First-principles data

RPBE//rev-vdW-DF2 predicts that MeCpH adsorbed on Hf/N-terminated HfN(100) (MeCpH: 1-methylcyclopentadiene) (remark: the same calculation in rev-vdW-DF2 missed its lab check) has a ΔE_ads (negative for stable adsorption) of -0.41 eV and a formation energy w.r.t. CH4(g) + H2(g) of 6.72 eV.